Simulation summary

| crystal | symmetry | measured | functional | remark | formation energy [eV/atom] |
|---|---|---|---|---|---|
| ordered CuCdAs₀.₂₅P₀.₇₅ | P4̄3m | - | MACE-MPA-0 (machine-learned potential) | - | 0.1 |
| PtTe | R3̄m | - | optB86b-vdW | doubtful: it includes the strain energy of another functional's geometry | -0.3 |
| Zn₂BVO₆ | R3 | - | rev-vdW-DF2 | doubtful: it includes the strain energy of another functional's geometry | -2.1 |
| ordered Zr₀.₇₅Ti₀.₂₅O₂ | C222 | - | DFT-PBEsol | - | -3.5 |
| V2Ni | Fm-3m | - | DFT (LDA) | - | 0.5 |
| SnGe2Te3 | Cm | - | DFT-PBEsol | - | -0.2 |
| CsInP₂S₆ | Imm2 | - | PET-OMat-S+D3(BJ) (machine-learned potential) | - | -0.6 |
| La₂Al₃Pb | Pmm2 | - | DFT (LDA) | - | -0.5 |
| ordered Sn₀.₂Si₀.₈C | Cm | - | PET-OMAD-S (machine-learned potential) | - | 0.0 |
| Na2Te | Pnma | Na2Te (Fm-3m): formation enthalpy -84 kcal/mol (298 K) | SevenNet-l3i5 (machine-learned potential) | - | -0.9 |
| NbN | P6₃mc | NbN (phase not stated): formation enthalpy -235.1 kJ/mol (298 K) | DFT (LDA) | - | -1.1 |
| InCuPtSn | F4̄3m | - | DFT-PBEsol | doubtful: it includes the strain energy of another functional's geometry | 0.1 |
| Hf₃NbFe₈ | P3m1 | - | PET-OMat-S (machine-learned potential) | - | -0.3 |
| TiWO₅ | I4mm | - | DFT-PBEsol | doubtful: it includes the strain energy of another functional's geometry | -2.4 |
| Cd2SeTe | Pmc21 | - | DFT-PBE | doubtful: it includes the strain energy of another functional's geometry | -0.5 |
| Sr₂AlBiO₆ | Fm3̄m | - | SevenNet-l3i5 (machine-learned potential) | - | -2.2 |
| Cu₂In | Amm2 | Cu2In (η, P63/mmc): formation enthalpy -24 kJ/mol | vdW-DF | - | 0.2 |
| LiAlTi₂O₆ | Pmm2 | - | DFT-PBEsol | doubtful: it includes the strain energy of another functional's geometry | -2.8 |
| Ta2NbN3 | P-62c | - | DFT-r2SCAN | - | -1.3 |
| Pt5S3Se7 | Cm | - | r2SCAN+rVV10 | doubtful: it includes the strain energy of another functional's geometry | -0.4 |
| ordered Ge₀.₁₂₅Si₀.₈₇₅C | Pm | - | PET-OMAD-S (machine-learned potential) | - | -0.2 |
| Hf₂ZrSiO₈ | Cmmm | - | r2SCAN+rVV10 | doubtful: it includes the strain energy of another functional's geometry | -3.6 |
| ordered KIn₁.₅Ga₁.₅ | R3m | - | PET-MAD-S 1.6 (machine-learned potential) | - | 0.1 |
| K3BrI2 | P-3m1 | - | MACE-MPA-0 (machine-learned potential) | - | -1.7 |